Relaxed structures from a DFT study of the CsCl-type IrAl(110) / 15.8 O atoms per nm² / CsCl-type IrAl(110) junction

They can include metastable forms and reference structures, such as a clean host or a free molecule. Learned potentials proposed many of the starting structures, and made any amorphous part.

The stack (Al55Ir55O10), relaxed in r2SCAN under constraints:
120
Lattice="7.3328 0 0 2.4443 8.6418 0 0 0 38" pbc="T T F"
Ir 3.666 0 6.5
Al 6.111 0.864 6.5
Ir 1.222 1.728 6.5
Al 3.666 2.593 6.5
Ir 6.111 3.457 6.5
Al 1.222 4.321 6.5
Ir 3.666 5.185 6.5
Al 6.111 6.049 6.5
Ir 8.555 6.913 6.5
Al 3.666 7.778 6.5
Ir 0 0 8.617
Al 2.444 0.864 8.617
Ir 4.889 1.728 8.617
Al 7.333 2.593 8.617
Ir 2.444 3.457 8.617
Al 4.889 4.321 8.617
Ir 7.333 5.185 8.617
Al 2.444 6.049 8.617
Ir 4.889 6.913 8.617
Al 7.333 7.778 8.617
Ir 3.667 0.002 10.71
Ir 1.224 1.728 10.718
Al 3.672 2.585 10.749
Ir 6.113 3.453 10.71
Al 8.552 4.316 10.744
Ir 3.659 5.181 10.709
Al 6.11 6.049 10.705
Ir 8.558 6.919 10.71
Al 3.668 7.783 10.743
Al 6.109 0.87 10.751
Ir 0.033 0.004 12.823
Ir 4.895 1.731 12.818
Ir 2.415 3.448 12.819
Al 4.869 4.297 12.836
Ir 7.296 5.207 12.798
Al 2.43 6.055 12.832
Ir 4.916 6.887 12.796
Al 2.467 0.875 12.869
Al 7.338 2.561 12.878
Al 7.343 7.802 12.851
Ir 3.764 0.079 14.907
Ir 6.062 3.391 14.88
Ir 3.603 5.126 14.878
Ir 8.604 6.992 14.899
Ir 1.277 1.692 15.015
Al 8.446 4.351 14.951
Al 3.785 7.728 14.962
Ir 6.093 6.055 15.184
Al 6.19 0.865 15.476
Al 3.633 2.619 15.474
Al 4.959 4.469 17.042
Al 2.236 5.922 17.036
Al 7.043 7.546 17.092
Al 7.475 2.701 17.177
Al 2.243 0.717 17.379
O 6.359 1.137 17.447
O 3.86 2.902 17.395
O 8.558 4.484 17.612
O 6.062 6.157 17.853
O 3.883 0.312 18.018
O 8.576 7.125 18.029
O 3.628 5.318 18.125
O 6.202 3.623 18.164
O 1.475 2.078 18.266
O 3.778 8.029 18.303
Al 4.895 1.816 18.545
Al 2.533 3.549 18.733
Al 7.218 5.023 18.828
Al 9.401 8.558 18.764
Al 4.656 6.56 19.004
Ir 6.04 1.126 20.735
Ir 3.82 2.66 20.765
Ir 8.533 4.618 20.874
Ir 6.317 6.142 20.906
Ir 3.684 0.1 21.289
Ir 1.245 1.943 21.276
Ir 3.752 5.376 21.276
Ir 8.676 7.198 21.273
Al 3.728 8.006 21.278
Ir 6.162 3.617 21.365
Ir 7.386 0.224 23.346
Al 2.521 1.082 23.276
Ir 4.962 1.929 23.348
Al 7.427 2.786 23.321
Ir 2.518 3.656 23.315
Al 4.938 4.521 23.322
Al 2.511 6.241 23.288
Al 7.404 7.982 23.296
Ir 7.399 5.379 23.379
Ir 4.973 7.091 23.352
Ir 3.73 0.195 25.431
Al 6.167 1.066 25.422
Ir 1.293 1.921 25.435
Al 3.731 2.79 25.398
Ir 6.181 3.652 25.446
Al 1.306 4.511 25.406
Ir 3.736 5.385 25.434
Al 6.189 6.246 25.432
Ir 8.631 7.117 25.432
Al 3.735 7.977 25.397
Ir 0.07 0.197 27.53
Al 2.514 1.061 27.53
Ir 4.959 1.925 27.53
Al 7.403 2.789 27.53
Ir 2.514 3.653 27.53
Al 4.959 4.518 27.53
Ir 7.403 5.382 27.53
Al 2.514 6.246 27.53
Ir 4.959 7.11 27.53
Al 7.403 7.974 27.53
Ir 3.737 0.197 29.647
Al 6.181 1.061 29.647
Ir 1.292 1.925 29.647
Al 3.737 2.789 29.647
Ir 6.181 3.653 29.647
Al 1.292 4.518 29.647
Ir 3.737 5.382 29.647
Al 6.181 6.246 29.647
Ir 8.625 7.11 29.647
Al 3.737 7.974 29.647

The stack (Al56Ir56O10), relaxed in r2SCAN under constraints:
122
Lattice="7.3328 0 0 2.4443 8.6418 0 0 0 38" pbc="T T F"
Ir 3.666 0 6.5
Al 6.111 0.864 6.5
Ir 1.222 1.728 6.5
Al 3.666 2.593 6.5
Ir 6.111 3.457 6.5
Al 1.222 4.321 6.5
Ir 3.666 5.185 6.5
Al 6.111 6.049 6.5
Ir 8.555 6.913 6.5
Al 3.666 7.778 6.5
Ir 0 0 8.617
Al 2.444 0.864 8.617
Ir 4.889 1.728 8.617
Al 7.333 2.593 8.617
Ir 2.444 3.457 8.617
Al 4.889 4.321 8.617
Ir 7.333 5.185 8.617
Al 2.444 6.049 8.617
Ir 4.889 6.913 8.617
Al 7.333 7.778 8.617
Ir 3.677 0.009 10.709
Ir 1.23 1.733 10.718
Al 3.677 2.585 10.73
Ir 6.109 3.451 10.716
Al 8.535 4.331 10.723
Ir 3.652 5.176 10.71
Al 6.09 6.062 10.728
Ir 8.553 6.915 10.713
Al 6.138 0.847 10.75
Al 3.668 7.779 10.761
Al 2.445 0.831 12.845
Ir 4.904 1.717 12.806
Ir 2.419 3.458 12.792
Al 4.883 4.34 12.833
Ir 7.309 5.204 12.803
Al 2.443 6.086 12.835
Ir 4.912 6.909 12.813
Ir 0.018 0.004 12.86
Al 7.331 2.567 12.856
Al 7.352 7.779 12.862
Al 3.681 2.632 14.835
Ir 3.728 0.063 14.932
Ir 6.084 3.423 14.891
Al 8.452 4.325 14.923
Ir 3.54 5.16 14.9
Ir 8.549 6.904 14.945
Ir 1.277 1.741 14.955
Ir 5.964 6.058 15.297
Al 6.201 0.845 15.43
Ir 3.749 7.711 15.706
Al 2.887 1.175 16.968
Al 4.899 4.15 16.985
Al 6.982 7.382 17.036
Al 2.355 5.859 17.085
Al 7.614 2.642 17.163
O 6.441 1.136 17.449
O 3.859 2.683 17.694
O 1.374 4.282 17.879
Al 2.827 8.465 17.887
O 1.537 1.41 18.215
O 3.813 5.159 18.241
O 8.749 7.2 18.161
O 3.977 0.191 18.306
O 6.247 3.485 18.255
O 6.469 6.268 18.449
Al 5.235 1.817 18.805
Al 2.825 3.761 19.114
Al 7.308 4.682 19.133
O 3.956 7.765 19.29
Al 4.814 6.16 19.406
Al 2.54 0.678 19.635
Al 7.548 7.534 19.621
Ir 6.026 0.778 21.002
Ir 3.779 2.407 21.002
Ir 1.276 4.254 21.133
Ir 6.349 5.744 21.28
Al 3.595 7.722 21.35
Ir 3.768 5.085 21.614
Ir 1.229 1.594 21.672
Ir 6.264 3.205 21.715
Ir 6.136 8.409 21.706
Ir 8.666 6.81 21.759
Al 4.965 4.149 23.646
Al 2.485 0.727 23.682
Ir 4.931 1.548 23.689
Al 7.403 2.424 23.75
Ir 2.526 3.298 23.702
Al 2.564 5.862 23.712
Ir 4.983 6.742 23.687
Al 7.418 7.607 23.75
Ir 2.511 8.489 23.714
Ir 7.439 5.006 23.76
Al 6.173 0.709 25.777
Ir 1.297 1.557 25.83
Al 3.745 2.43 25.759
Ir 6.184 3.294 25.829
Al 1.322 4.146 25.79
Ir 3.762 5.022 25.821
Al 6.192 5.885 25.781
Ir 8.646 6.751 25.833
Al 3.746 7.612 25.762
Ir 6.177 8.477 25.821
Al 2.525 0.7 27.913
Ir 4.969 1.564 27.913
Al 7.413 2.428 27.913
Ir 2.525 3.292 27.913
Al 4.969 4.157 27.913
Ir 7.413 5.021 27.913
Al 2.525 5.885 27.913
Ir 4.969 6.749 27.913
Al 7.413 7.613 27.913
Ir 2.525 8.478 27.913
Al 6.191 0.7 30.03
Ir 1.303 1.564 30.03
Al 3.747 2.428 30.03
Ir 6.191 3.292 30.03
Al 1.303 4.157 30.03
Ir 3.747 5.021 30.03
Al 6.191 5.885 30.03
Ir 8.635 6.749 30.03
Al 3.747 7.613 30.03
Ir 6.191 8.478 30.03

The stack (Al55Ir55O10), relaxed in r2SCAN under constraints:
120
Lattice="7.3328 0 0 2.4443 8.6418 0 0 0 38" pbc="T T F"
Ir 3.666 0 6.5
Al 6.111 0.864 6.5
Ir 1.222 1.728 6.5
Al 3.666 2.593 6.5
Ir 6.111 3.457 6.5
Al 1.222 4.321 6.5
Ir 3.666 5.185 6.5
Al 6.111 6.049 6.5
Ir 8.555 6.913 6.5
Al 3.666 7.778 6.5
Ir 0 0 8.617
Al 2.444 0.864 8.617
Ir 4.889 1.728 8.617
Al 7.333 2.593 8.617
Ir 2.444 3.457 8.617
Al 4.889 4.321 8.617
Ir 7.333 5.185 8.617
Al 2.444 6.049 8.617
Ir 4.889 6.913 8.617
Al 7.333 7.778 8.617
Ir 3.677 0.013 10.696
Ir 1.221 1.734 10.71
Ir 6.109 3.457 10.712
Ir 3.659 5.173 10.701
Al 6.114 6.044 10.733
Ir 8.558 6.909 10.7
Al 3.663 7.784 10.731
Al 6.115 0.87 10.769
Al 3.667 2.595 10.773
Al 1.22 4.315 10.766
Ir 4.899 6.927 12.747
Al 2.453 0.874 12.82
Ir 4.907 1.741 12.839
Ir 2.421 3.446 12.842
Ir 7.303 5.196 12.814
Al 2.453 6.037 12.82
Al 7.366 7.778 12.812
Ir 2.475 8.63 12.816
Al 7.317 2.605 12.859
Al 4.86 4.332 12.855
Ir 3.749 0.075 14.813
Ir 8.554 6.888 14.843
Ir 1.225 1.748 14.878
Ir 6.067 3.426 14.916
Ir 3.539 5.112 14.883
Ir 5.959 6.1 15.21
Ir 3.799 7.7 15.337
Al 6.212 0.749 15.364
Al 3.648 2.623 15.426
Al 8.46 4.36 15.456
Al 2.397 0.727 16.969
Al 7.156 7.32 17.005
Al 7.195 2.572 17.109
Al 5.263 4.739 17.208
Al 2.955 6.56 17.307
O 6.172 0.902 17.405
O 3.419 2.32 17.369
O 8.371 4.053 17.492
O 8.626 6.772 17.988
O 6.154 8.53 18.023
O 5.848 3.288 18.109
O 3.718 5.099 18.134
O 1.13 1.582 18.156
O 6.28 5.991 18.221
Al 4.828 1.77 18.535
Al 2.193 3.015 18.663
O 3.629 7.672 18.685
Al 7.897 5.322 18.84
Al 7.261 0.347 18.866
Al 5.379 7.368 19.177
Al 3.768 4.855 19.965
Ir 5.856 0.844 20.772
Ir 3.628 2.454 20.751
Ir 1.489 4.26 20.806
Ir 5.596 5.886 21.097
Ir 6.203 3.355 21.249
Al 3.461 7.6 21.222
Ir 1.089 1.63 21.295
Ir 8.331 6.857 21.276
Ir 5.918 8.558 21.357
Al 4.744 4.267 23.083
Al 2.334 5.925 23.168
Al 2.292 0.826 23.328
Ir 4.765 1.69 23.313
Al 7.233 2.523 23.307
Ir 2.376 3.386 23.318
Ir 7.246 5.106 23.303
Al 7.221 7.709 23.313
Ir 9.616 8.573 23.314
Ir 4.781 6.857 23.378
Al 5.968 0.802 25.389
Ir 1.084 1.646 25.431
Al 3.552 2.533 25.391
Ir 5.988 3.395 25.404
Al 8.447 4.245 25.371
Ir 3.551 5.118 25.398
Al 6.004 5.955 25.392
Ir 8.435 6.837 25.409
Al 3.513 7.705 25.396
Ir 5.973 8.574 25.432
Al 2.317 0.791 27.507
Ir 4.762 1.656 27.507
Al 7.206 2.52 27.507
Ir 2.317 3.384 27.507
Al 4.762 4.248 27.507
Ir 7.206 5.112 27.507
Al 2.317 5.976 27.507
Ir 4.762 6.841 27.507
Al 7.206 7.705 27.507
Ir 9.65 8.569 27.507
Al 5.984 0.791 29.624
Ir 1.095 1.656 29.624
Al 3.539 2.52 29.624
Ir 5.984 3.384 29.624
Al 8.428 4.248 29.624
Ir 3.539 5.112 29.624
Al 5.984 5.976 29.624
Ir 8.428 6.841 29.624
Al 3.539 7.705 29.624
Ir 5.984 8.569 29.624

The stack (Al55Ir55O10), relaxed in r2SCAN under constraints:
120
Lattice="7.3328 0 0 2.4443 8.6418 0 0 0 38" pbc="T T F"
Ir 3.666 0 6.5
Al 6.111 0.864 6.5
Ir 1.222 1.728 6.5
Al 3.666 2.593 6.5
Ir 6.111 3.457 6.5
Al 1.222 4.321 6.5
Ir 3.666 5.185 6.5
Al 6.111 6.049 6.5
Ir 8.555 6.913 6.5
Al 3.666 7.778 6.5
Ir 0 0 8.617
Al 2.444 0.864 8.617
Ir 4.889 1.728 8.617
Al 7.333 2.593 8.617
Ir 2.444 3.457 8.617
Al 4.889 4.321 8.617
Ir 7.333 5.185 8.617
Al 2.444 6.049 8.617
Ir 4.889 6.913 8.617
Al 7.333 7.778 8.617
Ir 3.67 0.004 10.711
Ir 1.229 1.735 10.713
Al 3.677 2.585 10.741
Ir 6.106 3.451 10.706
Al 8.545 4.323 10.733
Ir 3.659 5.179 10.709
Al 6.092 6.06 10.727
Ir 8.554 6.91 10.707
Al 6.122 0.857 10.757
Al 3.668 7.779 10.763
Ir 4.882 1.738 12.815
Ir 2.431 3.46 12.799
Ir 7.302 5.187 12.777
Ir 4.906 6.879 12.812
Al 7.349 7.782 12.845
Ir 2.459 8.64 12.806
Al 2.439 0.844 12.855
Al 7.307 2.572 12.858
Al 4.885 4.307 12.861
Al 2.47 6.063 12.856
Ir 3.727 0.016 14.832
Ir 1.164 1.729 14.892
Ir 6.052 3.389 14.936
Al 8.477 4.398 14.861
Ir 3.642 5.149 14.928
Ir 8.633 6.972 14.871
Al 3.586 2.556 15.089
Ir 6.106 6.037 15.37
Al 6.088 0.862 15.54
Al 3.838 7.816 15.604
Al 7.918 2.834 17.031
Al 2.481 5.877 17.133
Al 7.181 7.558 17.07
Al 5.062 4.149 17.168
O 5.794 0.471 17.428
O 3.416 7.58 17.46
O 1.669 4.177 17.72
O 4.062 2.697 17.91
O 8.382 6.58 18.083
O 6.593 3.735 18.153
O 3.901 5.241 18.222
O 5.953 8.306 18.208
O 0.671 1.628 18.336
Al 9.675 8.632 18.579
Al 4.43 1.118 18.748
Al 4.718 7.061 18.807
Al 7.608 5.178 18.917
Al 2.997 3.767 18.964
O 6.077 6.001 19.383
Al 7.091 2.581 19.556
Ir 5.955 0.704 20.802
Ir 3.364 7.793 20.85
Ir 1.196 4.133 20.979
Ir 3.441 2.596 21.072
Al 5.961 5.955 21.179
Ir 3.514 5.217 21.519
Ir 8.392 6.77 21.495
Ir 5.874 8.601 21.483
Ir 1.074 1.598 21.583
Ir 5.945 3.368 21.592
Ir 4.715 1.651 23.532
Al 7.16 2.502 23.549
Al 4.689 4.266 23.532
Ir 7.162 5.087 23.507
Al 2.259 5.971 23.513
Ir 4.714 6.849 23.499
Al 7.156 7.701 23.452
Ir 9.593 8.569 23.517
Al 2.302 0.757 23.558
Ir 2.283 3.346 23.554
Al 5.937 0.777 25.587
Ir 1.051 1.643 25.65
Al 3.506 2.502 25.604
Ir 5.939 3.379 25.639
Al 8.381 4.246 25.595
Ir 3.494 5.11 25.635
Al 5.939 5.971 25.568
Ir 8.376 6.831 25.626
Al 3.487 7.695 25.583
Ir 5.944 8.548 25.638
Al 2.272 0.781 27.726
Ir 4.716 1.645 27.726
Al 7.16 2.509 27.726
Ir 2.272 3.373 27.726
Al 4.716 4.238 27.726
Ir 7.16 5.102 27.726
Al 2.272 5.966 27.726
Ir 4.716 6.83 27.726
Al 7.16 7.694 27.726
Ir 9.605 8.559 27.726
Al 5.938 0.781 29.843
Ir 1.05 1.645 29.843
Al 3.494 2.509 29.843
Ir 5.938 3.373 29.843
Al 8.383 4.238 29.843
Ir 3.494 5.102 29.843
Al 5.938 5.966 29.843
Ir 8.383 6.83 29.843
Al 3.494 7.694 29.843
Ir 5.938 8.559 29.843

The stack (Al56Ir56O10), relaxed in r2SCAN under constraints:
122
Lattice="7.3328 0 0 2.4443 8.6418 0 0 0 38" pbc="T T F"
Ir 3.666 0 6.5
Al 6.111 0.864 6.5
Ir 1.222 1.728 6.5
Al 3.666 2.593 6.5
Ir 6.111 3.457 6.5
Al 1.222 4.321 6.5
Ir 3.666 5.185 6.5
Al 6.111 6.049 6.5
Ir 8.555 6.913 6.5
Al 3.666 7.778 6.5
Ir 0 0 8.617
Al 2.444 0.864 8.617
Ir 4.889 1.728 8.617
Al 7.333 2.593 8.617
Ir 2.444 3.457 8.617
Al 4.889 4.321 8.617
Ir 7.333 5.185 8.617
Al 2.444 6.049 8.617
Ir 4.889 6.913 8.617
Al 7.333 7.778 8.617
Ir 3.669 0 10.707
Al 6.116 0.862 10.727
Ir 1.221 1.732 10.719
Al 3.672 2.59 10.717
Ir 6.113 3.459 10.713
Al 8.542 4.329 10.745
Ir 3.658 5.18 10.715
Al 6.114 6.048 10.715
Ir 8.558 6.914 10.72
Al 3.658 7.782 10.743
Ir 7.329 0.022 12.828
Ir 4.883 1.739 12.777
Ir 2.445 3.443 12.795
Ir 7.32 5.212 12.818
Ir 4.885 6.901 12.773
Al 2.454 0.851 12.852
Al 7.319 2.588 12.891
Al 4.892 4.328 12.855
Al 2.446 6.048 12.895
Al 7.344 7.78 12.869
Ir 3.697 0.016 14.888
Ir 1.319 1.689 14.948
Ir 6.129 3.536 14.891
Al 1.255 4.279 14.911
Ir 8.581 6.926 14.939
Al 3.733 7.7 14.941
Al 3.732 2.596 15.032
Ir 3.638 5.122 14.964
Ir 6.043 0.96 15.3
Ir 6.074 6.147 15.359
Al 9.271 8.191 17.104
Al 7.126 5.189 17.226
Al 6.125 2.315 17.288
Al 1.788 1.423 17.351
Al 3.109 5.431 17.399
Al 6.334 7.807 17.375
O 3.202 7.16 17.891
O 7.429 1.077 18.137
O 6.958 3.652 18.071
O 2.676 0.137 18.271
O 2.276 2.826 18.28
O 8.743 5.356 18.29
O 7.948 8.053 18.363
O 6.36 6.275 18.52
O 4.178 4.598 18.575
O 5.018 1.975 18.733
Al 8.342 3.737 19.233
Al 3.707 3.037 19.379
Al 3.977 7.891 19.381
Al 6.169 0.814 19.509
Al 8.005 6.598 19.596
Al 5.395 5.287 19.69
Ir 2.297 8.101 21.22
Ir 7.214 4.642 21.29
Ir 2.075 3.141 21.384
Ir 4.503 6.654 21.448
Ir 6.992 2.086 21.797
Ir 4.593 3.938 21.83
Ir 2.135 0.589 21.892
Al 4.555 1.314 21.873
Ir 7.106 7.342 21.887
Ir 2.145 5.669 21.976
Al 5.846 3.074 23.849
Ir 5.825 0.451 23.934
Al 0.909 1.347 23.898
Ir 3.366 2.231 23.945
Al 3.41 4.8 23.921
Ir 5.826 5.662 23.906
Al 8.252 6.515 23.945
Al 5.794 8.245 23.875
Ir 8.277 3.921 23.95
Ir 3.364 7.396 23.959
Ir 2.158 0.482 26.034
Al 4.6 1.339 25.984
Ir 7.034 2.199 26.03
Al 2.143 3.072 26.018
Ir 4.603 3.926 26.03
Al 7.036 4.796 25.986
Al 4.609 6.521 25.983
Ir 7.042 7.396 26.036
Al 9.495 8.253 26.021
Ir 2.158 5.661 26.051
Ir 5.821 0.476 28.126
Al 0.933 1.341 28.126
Ir 3.377 2.205 28.126
Al 5.821 3.069 28.126
Ir 8.265 3.933 28.126
Al 3.377 4.797 28.126
Ir 5.821 5.661 28.126
Al 8.265 6.526 28.126
Ir 3.377 7.39 28.126
Al 5.821 8.254 28.126
Ir 2.155 0.476 30.243
Al 4.599 1.341 30.243
Ir 7.043 2.205 30.243
Al 2.155 3.069 30.243
Ir 4.599 3.933 30.243
Al 7.043 4.797 30.243
Ir 2.155 5.661 30.243
Al 4.599 6.526 30.243
Ir 7.043 7.39 30.243
Al 9.488 8.254 30.243

The stack (Al54Ir54O10), relaxed in r2SCAN under constraints:
118
Lattice="7.3328 0 0 2.4443 8.6418 0 0 0 38" pbc="T T F"
Ir 3.666 0 6.5
Al 6.111 0.864 6.5
Ir 1.222 1.728 6.5
Al 3.666 2.593 6.5
Ir 6.111 3.457 6.5
Al 1.222 4.321 6.5
Ir 3.666 5.185 6.5
Al 6.111 6.049 6.5
Ir 8.555 6.913 6.5
Al 3.666 7.778 6.5
Ir 0 0 8.617
Al 2.444 0.864 8.617
Ir 4.889 1.728 8.617
Al 7.333 2.593 8.617
Ir 2.444 3.457 8.617
Al 4.889 4.321 8.617
Ir 7.333 5.185 8.617
Al 2.444 6.049 8.617
Ir 4.889 6.913 8.617
Al 7.333 7.778 8.617
Al 6.097 0.868 10.745
Ir 1.217 1.719 10.7
Al 3.678 2.582 10.734
Ir 6.119 3.463 10.703
Al 1.228 4.321 10.745
Ir 3.672 5.186 10.708
Al 6.111 6.053 10.745
Ir 8.554 6.918 10.708
Ir 6.103 8.638 10.708
Al 3.661 7.78 10.764
Ir 7.309 0.027 12.826
Ir 4.87 1.727 12.805
Al 7.341 2.577 12.831
Ir 2.45 3.402 12.769
Al 4.913 4.311 12.832
Ir 7.352 5.188 12.806
Al 2.432 6.049 12.829
Ir 4.889 6.925 12.806
Al 7.327 7.777 12.843
Al 2.415 0.869 12.89
Ir 6.196 3.483 14.826
Ir 3.774 5.256 14.788
Ir 8.544 6.957 14.844
Ir 6.049 8.573 14.855
Ir 1.132 1.736 14.983
Al 3.62 7.81 15.011
Ir 1.348 4.314 15.153
Ir 3.704 2.636 15.305
Al 6.201 6.039 15.402
Ir 5.969 0.926 15.567
Al 4.709 4.285 17.008
Al 3.873 0.96 17.151
O 5.797 5.772 17.186
Al 1.612 4.936 17.402
Al 0.985 1.918 17.602
Al 8.698 8.303 17.679
O 9.117 6.607 18.142
O 7.978 3.594 18.212
O 3.254 4.658 18.199
O 6.948 8.272 18.247
O 2.723 1.806 18.264
O 5.231 3.25 18.406
Al 6.077 6.772 18.609
O 7.329 0.756 18.694
Al 3.571 3.098 19.263
Al 6.631 3.759 19.396
Al 3.025 6.105 19.424
O 4.562 7.07 19.449
O 6.742 5.548 19.68
Al 7.204 0.71 20.593
Al 4.697 7.695 21.219
Ir 2.595 4.206 21.324
Al 7.368 5.797 21.349
Ir 4.857 2.581 21.378
Ir 2.374 1.548 21.626
Ir 7.425 3.119 21.619
Ir 2.275 6.882 21.618
Ir 7.223 8.573 21.611
Al 6.028 4.152 23.425
Al 3.633 5.83 23.403
Ir 6.011 6.672 23.475
Al 3.584 0.653 23.616
Ir 3.615 3.27 23.618
Ir 8.492 4.977 23.64
Al 8.426 7.635 23.62
Ir 3.6 8.444 23.621
Ir 6.05 1.558 23.675
Al 1.182 2.354 23.678
Al 4.828 7.583 25.646
Al 7.286 0.677 25.697
Ir 2.404 1.553 25.739
Al 4.848 2.422 25.699
Ir 7.267 3.287 25.721
Al 2.385 4.158 25.703
Ir 4.829 5.013 25.675
Al 7.254 5.882 25.654
Ir 2.385 6.734 25.693
Ir 7.268 8.467 25.729
Al 3.611 0.692 27.804
Ir 6.055 1.556 27.804
Al 1.167 2.42 27.804
Ir 3.611 3.284 27.804
Al 6.055 4.149 27.804
Ir 8.5 5.013 27.804
Al 3.611 5.877 27.804
Ir 6.055 6.741 27.804
Al 8.5 7.605 27.804
Ir 3.611 8.47 27.804
Al 7.277 0.692 29.921
Ir 2.389 1.556 29.921
Al 4.833 2.42 29.921
Ir 7.277 3.284 29.921
Al 2.389 4.149 29.921
Ir 4.833 5.013 29.921
Al 7.277 5.877 29.921
Ir 2.389 6.741 29.921
Al 4.833 7.605 29.921
Ir 7.277 8.47 29.921

One of the parted halves (Al31Ir28O10), relaxed in r2SCAN with the first 20 atoms held:
69
Lattice="7.3328 0 0 2.4443 8.6418 0 0 0 38" pbc="T T F"
Ir 3.666 0 6.5
Al 6.111 0.864 6.5
Ir 1.222 1.728 6.5
Al 3.666 2.593 6.5
Ir 6.111 3.457 6.5
Al 1.222 4.321 6.5
Ir 3.666 5.185 6.5
Al 6.111 6.049 6.5
Ir 8.555 6.913 6.5
Al 3.666 7.778 6.5
Ir 0 0 8.617
Al 2.444 0.864 8.617
Ir 4.889 1.728 8.617
Al 7.333 2.593 8.617
Ir 2.444 3.457 8.617
Al 4.889 4.321 8.617
Ir 7.333 5.185 8.617
Al 2.444 6.049 8.617
Ir 4.889 6.913 8.617
Al 7.333 7.778 8.617
Ir 3.657 0.001 10.71
Ir 1.213 1.726 10.705
Al 3.673 2.59 10.738
Ir 6.124 3.464 10.705
Al 1.241 4.317 10.726
Ir 3.677 5.196 10.699
Al 6.115 6.055 10.747
Ir 8.552 6.915 10.71
Al 3.648 7.793 10.75
Al 6.104 0.867 10.765
Ir 7.304 0 12.831
Ir 4.883 1.77 12.813
Ir 2.459 3.457 12.772
Al 4.927 4.31 12.829
Ir 7.378 5.182 12.805
Al 2.453 6.063 12.838
Ir 4.883 6.917 12.788
Al 7.329 7.81 12.843
Al 2.41 0.884 12.85
Al 7.331 2.593 12.865
Ir 3.738 5.243 14.821
Ir 5.997 8.61 14.82
Ir 1.104 1.668 14.872
Ir 6.129 3.527 14.935
Al 6.154 6.081 14.884
Ir 8.579 6.937 14.89
Ir 3.582 2.594 15.349
Ir 1.34 4.254 15.313
Al 3.675 7.777 15.437
Ir 5.924 0.93 15.472
Al 2.629 5.765 17.05
Al 4.646 3.902 17.273
O 3.797 7.296 17.332
Al 3.864 1.128 17.379
Al 1.986 3.007 17.44
Al 7.412 4.846 17.365
Al 8.26 7.896 17.406
Al 6.571 1.913 17.637
O 5.766 5.257 17.928
O 8.474 6.207 17.98
O 6.588 8.089 17.981
O 3.099 4.35 18.061
O 2.234 1.37 18.16
O 4.962 2.376 18.21
O 7.668 3.237 18.155
Al 5.352 6.887 18.433
O 6.866 0.357 18.502
Al 1.216 0.008 18.734
O 4.511 7.578 19.748

One of the parted halves (Al31Ir28O10), relaxed in r2SCAN with the first 20 atoms held:
69
Lattice="7.3328 0 0 2.4443 8.6418 0 0 0 38" pbc="T T F"
Ir 3.666 0 6.5
Al 6.111 0.864 6.5
Ir 1.222 1.728 6.5
Al 3.666 2.593 6.5
Ir 6.111 3.457 6.5
Al 1.222 4.321 6.5
Ir 3.666 5.185 6.5
Al 6.111 6.049 6.5
Ir 8.555 6.913 6.5
Al 3.666 7.778 6.5
Ir 0 0 8.617
Al 2.444 0.864 8.617
Ir 4.889 1.728 8.617
Al 7.333 2.593 8.617
Ir 2.444 3.457 8.617
Al 4.889 4.321 8.617
Ir 7.333 5.185 8.617
Al 2.444 6.049 8.617
Ir 4.889 6.913 8.617
Al 7.333 7.778 8.617
Al 6.089 0.873 10.711
Ir 1.216 1.723 10.705
Al 3.656 2.601 10.743
Ir 6.117 3.467 10.705
Ir 3.677 5.188 10.713
Al 6.131 6.038 10.747
Ir 8.557 6.913 10.713
Al 3.665 7.772 10.746
Ir 6.102 8.633 10.709
Al 1.237 4.318 10.768
Ir 7.289 0.028 12.774
Al 2.442 0.885 12.844
Ir 4.895 1.748 12.769
Al 7.35 2.616 12.824
Ir 2.484 3.455 12.834
Ir 7.356 5.188 12.841
Ir 4.896 6.897 12.793
Al 4.917 4.319 12.883
Al 2.434 6.037 12.864
Al 7.335 7.768 12.851
Al 3.586 7.812 14.809
Ir 6.018 8.558 14.833
Ir 1.154 1.694 14.887
Ir 6.217 3.455 14.867
Ir 3.736 5.261 14.9
Ir 8.547 6.907 14.911
Ir 5.932 0.915 15.292
Ir 3.746 2.514 15.399
Al 6.207 5.99 15.38
Ir 1.353 4.252 15.459
Al 2.46 0.905 17.123
Al 4 6.418 17.081
O 5.779 6.207 17.327
Al 9.284 8.556 17.347
Al 7.787 2.868 17.434
Al 3.173 3.709 17.473
Al 8.563 5.595 17.527
O 3.711 8.133 17.544
Al 5.042 1.863 17.55
O 2.045 2.397 18.104
O 2.944 5.401 18.102
O 3.903 0.496 18.189
O 6.71 1.551 18.16
O 8.294 7.257 18.187
O 4.786 3.512 18.374
O 7.494 4.384 18.404
Al 6.571 7.442 18.62
Al 5.86 4.897 18.782
O 5.948 6.316 19.775

One of the parted halves (Al24Ir27), relaxed in r2SCAN with the first 20 atoms held:
51
Lattice="7.3328 0 0 2.4443 8.6418 0 0 0 38" pbc="T T F"
Al 3.57 0.497 28.19
Ir 6.014 1.361 28.19
Al 1.125 2.225 28.19
Ir 3.57 3.089 28.19
Al 6.014 3.954 28.19
Ir 8.458 4.818 28.19
Al 3.57 5.682 28.19
Ir 6.014 6.546 28.19
Al 8.458 7.41 28.19
Ir 3.57 8.275 28.19
Al 7.236 0.497 30.307
Ir 2.347 1.361 30.307
Al 4.792 2.225 30.307
Ir 7.236 3.089 30.307
Al 2.347 3.954 30.307
Ir 4.792 4.818 30.307
Al 7.236 5.682 30.307
Ir 2.347 6.546 30.307
Al 4.792 7.41 30.307
Ir 7.236 8.275 30.307
Al 3.791 0.847 20.025
Ir 4.674 2.412 21.596
Al 7.151 0.518 21.737
Ir 2.511 3.91 21.689
Al 7.367 5.68 21.716
Al 4.789 7.431 21.739
Ir 2.251 1.306 21.937
Ir 4.924 4.952 21.907
Ir 7.227 8.273 21.922
Ir 7.259 3.116 21.958
Ir 2.41 6.549 21.951
Al 3.552 0.485 23.946
Al 5.992 3.955 23.931
Al 3.601 5.658 23.933
Ir 5.969 1.36 23.992
Al 1.072 2.212 23.977
Ir 3.515 3.048 24.033
Ir 8.479 4.785 23.996
Ir 6.049 6.567 23.987
Al 8.484 7.391 23.95
Ir 3.558 8.273 23.99
Al 7.224 0.498 26.067
Ir 2.336 1.347 26.105
Al 4.785 2.223 26.086
Ir 7.225 3.096 26.09
Al 2.348 3.951 26.093
Ir 4.797 4.822 26.081
Al 7.244 5.681 26.066
Ir 2.357 6.541 26.084
Al 4.795 7.406 26.067
Ir 7.237 8.27 26.089
